Computed values

[HLE16] (0 0 1) YSc2N3 surface [P4/nmm, #129], 13.8-Å-thick slab: calculated band gap = 0.54 eV
[DFT (PBEsol)] (1 1 0) PtAg5 surface [P4/mmm, #123], 4.0-Å-thick slab: work function = 4.81 eV